Within r2SCAN, an O atom (of a hydroxyl; neighbours Ga at 1.89 Å (which has 4 O), In at 2.28 Å (6 O); H at 0.971 Å; 0.97 Å from the defect) at an O vacancy holding two H (charge +2; as one H on metal and a hydroxyl; the missing O was bonded to 1 In and 2 Ga; nearest metals Ga at 1.8 Å, Ga at 1.9 Å, In at 2.4 Å, Ga at 3.4 Å and In at 3.8 Å) in amorphous In-Ga-O with In:Ga = 1:1 (remark: not checked against measurements; a learned potential made the glass; without the cell's charged background, about 0.2 eV higher per unit of positive charge; with the core hole its sign may differ) is found to have an initial-state ΔBE(O 1s) vs. the O mean in the defect-free film of 0.59 eV and an initial-state ΔBE(O 1s) vs. the same atom without the defect of 0.40 eV.
The reaction C6H6N* + H2O → aniline + OH* at a full inhibitor layer of aniline (bound by aniline + OH* → C6H6N* + H2O; 2.3 per nm²) on hydroxylated monoclinic ZrO2(-111) with 4.5 bridging OH nm⁻² (in-plane cell area 1.33 nm², pressure of the gas 10 Pa) was studied in transition-state theory on optB88-vdW//r2SCAN+rVV10 (remark: r2SCAN+rVV10 missed its lab check on layers' densities and losses), where its Arrhenius activation energy at 250 °C, relative to the adsorbed state equals 0.32 eV, its lg(k/s⁻¹) for the reaction starting from the adsorbed state, 250 °C equals 9.8, its log kb (base 10, backward reaction, s⁻¹) at 250 °C equals 8.5, its Ea,des of the gaseous product at 250 °C (Arrhenius) equals 1.18 eV, its log10 of the rate coefficient for desorption of the gaseous product in s⁻¹ at 250 °C equals 7.0 and its log10 of the reactive sticking probability at 250 °C equals -0.7.
Within HSE06, H_i near the a-SiO2/a-InGaZnO4 interface (amorphous InGaZnO4 layer, 5.3 Å away from interface 1, bonded to 1 oxygen when the charge is +1 and to 1 gallium when it is -1) (remark: one site in one model; one charge is only metastable; the glass itself may hold the carrier; this method missed its lab check; includes rebonding) is found to have a ΔQ between the relaxed geometries of charge states +1 and -1 of 17.9 amu^½ Å.
Within DD-PBE0, interstitial H in amorphous InGaZnO4 of low density (5.53 g/cm³) (Fermi level at the conduction band minimum, against ½H2) (remark: a learned potential made the glass; the activation energy is too high, to judge by measurements) is found to have a standard deviation over samples of the minimum E_form plus long-range migration barrier, charge state +1 of 0.10 eV.
Within LDA, rutile TiO2 with 1 Sc for Ti and 1 P for Ti in 8 formula units (lowest arrangement found, stress-free, space group Cm, the ideal rutile cell's axes a ≤ b) (remark: not checked against measurements; undoped rutile TiO2 comes out much too soft; includes local shifts around the defects) is found to have a polar displacement parallel to a averaged over titanium sites of 0.020 Å, an average polar shift of Ti in the b direction of 0.020 Å and an average polar displacement of Ti along c of 0.030 Å.
one W atom filling a single Si vacancy in the top atomic layer of the Si-terminated (10-12) facet of NbSi2 (W moves off-site on relaxation) was studied in rev-vdW-DF2, where its height of W relative to the top atomic plane of the clean surface equals 0.18 Å, its shift of W from its lattice site equals 0.81 Å, its W–Si nearest-neighbour distance equals 2.45 Å, its W–Nb nearest-neighbour distance equals 2.50 Å, its q_Bader(W) equals -0.27 e and its max. host atom displacement equals 0.24 Å.
A Si dangling bond (backed by two Si and one Ge, a model of the Pb1 centre) near the interface of SiO2 on Si0.75Ge0.25(001) strained to Si (1.0 Å into the Si0.75Ge0.25 from interface 1, total charge +1, reaction: Si-H → bare Si + H in a nearby bond) was studied in r2SCAN (remark: one path at one site in one model; only H's modes are counted; the same calculation in HSE06 missed its lab check), where its zero-point energy of the transition state minus that of the reactant state, with hydrogen equals -0.067 eV, its ΔZPE of the forward barrier for D equals -0.047 eV, its ΔZPE‡_rev (H) equals -0.060 eV, its zero-point correction to the reverse barrier with deuterium equals -0.042 eV, its zero-point energy contribution to ΔE of reaction, with hydrogen equals -0.007 eV and its ΔE_ZPE (reaction, D) equals -0.005 eV.
the ligand exchange [Cd(H2O)7]²⁺ + C2H2N3⁻ ⇄ [Cd(C2H2N3)(H2O)5]⁺ + 2 H2O in aqueous medium (ligand, in any protonation state: 1,2,4-triazole) was studied in r2SCAN-D4/SMD//B3LYP-D4 with no outer waters (remark: the same calculation in ωB97M-V/SMD missed its lab check; the method's mean absolute error on like measurements is 8.8 log units), where its log K for binding at 25 °C equals 9.5.
One impact of a neutral 15 eV Ar atom on rearranged form of amorphous SiO2 with F (incidence ⊥ surface, F 0.56 Å off the incident axis at depth 1.4 Å, Si 0.92 Å off it at depth 2.3 Å, slab T = 0 K, depth from the top host atom (+ below, − above)) was studied in r2SCAN molecular dynamics (remark: one trajectory, not a mean; a learned potential made the glass), where its instantaneous separation r between the projectile and its nearest neighbour at 72.4 fs equals 2.51 Å, its instantaneous separation r between the projectile and its nearest neighbour at 98.1 fs equals 2.75 Å, its instantaneous separation r between the projectile and its nearest neighbour at 218.1 fs equals 3.23 Å, its instantaneous separation r between the projectile and its nearest neighbour at 344.1 fs equals 3.29 Å, its instantaneous separation r between the projectile and its nearest neighbour at 470.1 fs equals 3.19 Å and its instantaneous separation r between the projectile and its nearest neighbour at 596.1 fs equals 3.48 Å.
the F-transfer step from adsorbed SiF(CH3)3 to the Ru(0001) surface, SiF(CH3)3* → Si(CH3)3* + F* was studied in optB88-vdW//rev-vdW-DF2 (remark: the same calculation in rev-vdW-DF2 missed its lab check; a lower path, on which other bonds change too, may exist; only an estimate, as no saddle converged), where its transition-state energy relative to the adsorbed reactant equals 1.25 eV and its Ea,app (from the gas-phase reactant) equals 0.67 eV.
Ir4 cluster on Mo(110) (minimum-energy configuration found, non-reacted with the surface) was studied in r2SCAN+rVV10 (remark: this method missed its lab check), where its per-atom dissociation energy of the supported cluster into isolated adatoms equals 0.20 eV, its E_detach (one atom to an isolated adatom) equals 0.38 eV, its formation energy per atom relative to the bulk metal equals -0.04 eV, its average energy per atom needed to remove all atoms of the cluster from the surface to vacuum as free atoms equals 7.62 eV and its binding energy relative to separate adsorbed clusters of 2 and 2 atoms (positive if bound) equals 0.68 eV.
Within PBE0-D3(BJ)//ωB97X-D3(BJ), the gas-phase dissociative ionization e⁻ + HfCp2Me2 → HfCpMe2⁺ + Cp + 2 e⁻ (remark: not checked against measurements) is found to have a thermochemical onset at 0 K of 10.25 eV.
Within PBE0-D3(BJ)//ωB97X-D3(BJ), the reaction Ir(OAc)2(g) → Ir(OAc)(g) + OAc(g) (remark: not checked against measurements; a ground state's spin is unsure) is found to have a bond strength (BDE, 0 K) of 4.96 eV.
Within optB88-vdW//rev-vdW-DF2, the splitting of adsorbed SiC into C and Si adatoms on Al/Co-terminated CoAl(110) (remark: the same calculation in rev-vdW-DF2 missed its lab check) is found to have a transition-state energy relative to the adsorbed reactant of 0.42 eV.
A substitutional bismuth impurity (Bi_Si) in diamond cubic elemental silicon (space group Fd-3m, no. 227) (ground-state configuration in each charge state) was studied in HSE06, where its shift of the defect formation energy on -1.5% hydrostatic volume change, q = +1, Fermi level pinned at the valence band maximum equals 143 meV, its shift of the defect formation energy on +1.5% hydrostatic volume change, q = +1, Fermi level pinned at the valence band maximum equals -138 meV, its E_form(ε_biax = -2%) − E_form(ε_biax = 0), (001) plane, q = +1, EF = EV equals 332 meV, its E_form(ε_biax = +2%) − E_form(ε_biax = 0), (001) plane, q = +1, EF = EV equals -66 meV, its strain-induced shift in formation energy for charge state q = +1 with EF at the valence band maximum, uniaxial stress along [110], ε = -1% equals 129 meV and its strain-induced shift in formation energy for charge state q = +1 with EF at the valence band maximum, uniaxial stress along [110], ε = +1% equals -16 meV.
A full inhibitor layer of imidazole (bound by imidazole → imidazole*) on amorphous Al2O3 with 7.2 OH per 100 Å² of surface (in-plane cell area 1.11 nm², areal density of 1.8 molecules/nm²) was studied in HSE06-D3(BJ)//r2SCAN+rVV10 (remark: r2SCAN+rVV10 missed its lab check on layers' densities and losses; one more molecule would fit; one patch of a glass that a learned potential made; the slab has a lower form), where its average ΔE of reaction per molecule equals -1.30 eV and its reaction energy for re-adsorption of the most weakly bound molecule equals -1.11 eV.
Within harmonic transition-state theory on RPBE//rev-vdW-DF2, the dissociation of adsorbed Al(CH3)F into adsorbed Al(CH3) and F on the Al/Ni-terminated NiAl(110) surface is found to have a decadic logarithm of the forward rate coefficient in s⁻¹ at 200 °C of 6.5, a decadic logarithm of the forward rate coefficient in s⁻¹ at 300 °C of 7.6, a decadic logarithm of the forward rate coefficient in s⁻¹ at 400 °C of 8.5 and a log10 of the reverse rate constant in s⁻¹ at 300 °C, per site at unit coverages of 12.8.
an isolated neutral K–Ir atom pair (lowest-energy spin-unrestricted solution found) was studied in scalar-relativistic r2SCAN, where its net unpaired electron count at an internuclear distance of 0.7 Å equals 0.00, its net unpaired electron count at an internuclear distance of 0.8 Å equals 0.00, its net unpaired electron count at an internuclear distance of 0.9 Å equals 0.00, its net unpaired electron count at an internuclear distance of 1 Å equals 0.00, its net unpaired electron count at an internuclear distance of 1.1 Å equals 0.00 and its net unpaired electron count at an internuclear distance of 1.2 Å equals 0.00.
Within HSE06 on r2SCAN geometries, an In atom (bonded to 6 O; 3.89 Å from the defect) at interstitial H (charge -1; as H on metal; nearest metals In at 1.8 Å, In at 2.0 Å, In at 2.8 Å, In at 3.0 Å and In at 3.4 Å) in amorphous In-Ga-Zn oxide (In:Ga:Zn = 3:1:2) (remark: such values missed their lab check, which had only other elements; a learned potential made the glass; usually not the lowest form at this charge; includes a lasting rearrangement of the glass) is found to have a ¹¹⁵In quadrupolar coupling constant C_Q of 192 MHz.
the reactant complex of the gas-phase reaction HfCp2Cl2 + HOSiH2OSiH2OH → Hf(OSiH2OSiH2OH)Cp2Cl + HCl (singlet; path: proton relay through the neighboring OH; second reactant: a molecular model of a pair of neighbouring silanols; surface modeled: silica) was studied in ωB97X-D3(BJ), where its bond order (Mayer) of the H–Cl bond formed on going from reactants to products equals 0.07, its hydrogen–oxygen distance for the bond that the reaction forms equals 4.08 Å and its bond order (Mayer) of the H–O bond formed on going from reactants to products equals 0.00.
the reaction ScFCl2(g) + e⁻ → ScCl2⁻(g) + F(g) was studied in CCSD(T)//ωB97X-D3(BJ) (remark: not checked against measurements; spin-contaminated), where its thermochemical onset at 0 K equals 5.32 eV.
Vacancy-trapped iodine in wolfram (space group Im-3m, no. 229) (I coordination: 14 W, incl. E_f(vacancy), I source: I2 gas) was studied in r2SCAN+rVV10 on rescaled r2SCAN geometries (remark: not checked against measurements), where its solution energy E_sol excluding zero-point energy equals 5.00 eV and its dissolution energy with r2SCAN zero-point correction equals 5.02 eV.
a T-phase (P42/nmc) HfO2 (101) film with 6 layers of metal ions and vacuum on both sides (top and bottom surfaces each with 2 H2O added per 45 Å², Miller indices of the 3.6 × 3.6 × 5.2 Å cell) was studied in one-shot HSE06 on r2SCAN+rVV10 orbitals and geometries (remark: not checked against measurements; sensitive to the arrangement of H), where its ionization potential change ΔI compared with the bare slab (bulk valence band top to vacuum level, both faces averaged) equals -0.19 eV.
The reaction Si-O + NH3 → Si-NH2 + H-O of one molecule with one Si-O bond in P-doped silica glass (PSG, atomic P/Si = 1/8, Si32P4O74 supercell) (pristine network before the molecule arrives, at one representative 1.6 Å bond from the attacked Si in its SiO4 unit to the leaving O, which bridges 2 Si at 161°) was studied in r2SCAN+rVV10 (remark: the glass is a bond-switching model), where its QTAIM charge of the attacked Si center equals 3.27 e and its net Bader charge on the departing O equals -1.63 e.
Within LC-ωPBE-D3(BJ)/SMD//B3LYP-D4 with no outer waters, the aqueous conversion of [Zr(NH2O)(OH)(H2O)5]²⁺ (distorted dodecahedral, singlet, ligand bound by 1 O on N and 1 amine N) to [Zr(NH2OH)(OH)2(H2O)4]²⁺ (pentagonal bipyramidal, singlet, ligand bound by 1 O on N, protonated at amine N) (balanced by liquid water; ligand, in any protonation state: hydroxylamine) (remark: not checked against measurements) is found to have a ΔG° at 25 °C of 3.5 kJ mol⁻¹.
Within ωB97M-V//ωB97X-D3(BJ), the gas-phase dissociative electron attachment e⁻ + MoCl4(NCMe) → MoCl3(NCMe)⁻ + Cl (NCMe: acetonitrile) (remark: not checked against measurements) is found to have a thermochemical onset at 0 K of 1.05 eV.
A phosphorus–gallium divacancy (V_P–V_Ga) in zinc-blende gallium(III) phosphide (space group F-43m, no. 216) (charge +1, spin 1/2, about Cs symmetry, nucleus: Ga with 4 P at 2.34 to 2.41 Å, 5.77 Å from the atom with the most spin, mean of 2 alike) was studied in r2SCAN on HSE06 geometries, where its net unpaired spin inside the atomic Voronoi polyhedron equals 0.016 electrons.
A Zn atom (bonded to 4 O; 3.66 Å from the defect) at an O vacancy holding one H (charge +1; as H on metal; the missing O was bonded to 1 In, 1 Ga and 1 Zn; nearest metals Zn at 1.8 Å, In at 2.2 Å, Ga at 2.7 Å, Zn at 3.3 Å and Zn at 3.7 Å) in amorphous In-Ga-Zn oxide (In:Ga:Zn = 1:3:2) was studied in r2SCAN (remark: such values missed their lab check; a learned potential made the glass), where its ⁶⁷Zn C_Q equals 18.8 MHz and its EFG asymmetry parameter η equals 0.44.
Within rev-vdW-DF2//r2SCAN+rVV10, the reaction Al* + 3 F* + H(Me2amd)(g) → Al vacancy + AlF2(Me2amd)(g) + HF(g) (Me2amd = N,N'-dimethylacetamidinate) at a top Al atom (originally bonded to 5 F) on amorphous-state AlF3 (1.39 nm^2 surface supercell) (remark: r2SCAN+rVV10 missed its lab check on which materials etch; one site of one small amorphous model) is found to have an overall energy of reaction per atom etched of 3.33 eV.
one aluminum atom on an unsupported, defect-free monolayer of 1T-PtSe2 was studied in r2SCAN+rVV10 (remark: not checked against measurements; may not be converged), where its Eb for penetration through the sheet, from the most stable site equals 2.27 eV.
Within rev-vdW-DF2, the reaction Rh(CH2CHCHCH2)(Cp)* → Rh(CH2CHCHCH2)* + (Cp)* on Rh(111) (remark: the saddle has no imaginary mode on a rigid slab) is found to have a dTS(Rh-C), breaking bond of 2.68 Å, a Q_ads^TS (Bader, net) of 0.07 e and a zero-point vibrational energy correction to the forward reaction barrier of 0.00 eV.
Within ωB97M-V/SMD//B3LYP-D4, the aqueous cleavage of the Si-Si bond of SiH3-SiH3 (a cluster model of silicon) by F⁻ with NH4⁺ (1 M pre-complexed etchant, +3 explicit H2O, associative route, alternative to the lowest route found) (remark: this method missed its lab check; rough, as a constrained structure stands in for a saddle) is found to have an overall free-energy barrier ΔG‡ (25 °C, largest climb from the reactants or any earlier minimum) of 100.9 kJ mol⁻¹.